[HSE] monoclinic ZrO2, C-for-O substitution (C_O), charge +2, spin 1, on the O site with 3 Zr at a mean 2.09 Å, about C1 symmetry, nucleus: Zr with 6 O at 2.09 to 2.26 Å and 1 C at 2.37 Å, 2.37 Å from the atom with the most spin (remark: this charge is never the stable one; the ground state is unsure): ⁹¹Zr quadrupole coupling constant CQ = -36.1 MHz, asymmetry parameter of the electric-field-gradient (EFG) tensor = 0.23, Voronoi spin population of the atom = 0.082 electrons, integrated s spin density inside the atomic PAW sphere = 0.014 electrons, local p-channel spin population (PAW-sphere projection) = 0.007 electrons, Nd↑ − Nd↓ in the atom's PAW sphere = 0.044 electrons
[HSE] HfZrO4 in #7, complex formed by a C-for-O substitution and an O vacancy (C_O–V_O), polar orthorhombic phase, Hf and Zr in alternate (001) planes, charge +1, spin 1/2, on the O site with 2 Hf and 2 Zr at a mean 2.19 Å and the O site with 2 Hf and 2 Zr at a mean 2.19 Å, about C1 symmetry, nucleus: Zr with 6 O at 2.06 to 2.28 Å and 1 C at 2.32 Å, 2.32 Å from the atom with the most spin (remark: this charge is never the stable one): ⁹¹Zr quadrupole coupling constant CQ = -13.8 MHz, asymmetry parameter of the electric-field-gradient (EFG) tensor = 0.72, Voronoi spin population of the atom = 0.051 electrons, integrated s spin density inside the atomic PAW sphere = 0.009 electrons, local p-channel spin population (PAW-sphere projection) = 0.004 electrons, Nd↑ − Nd↓ in the atom's PAW sphere = 0.030 electrons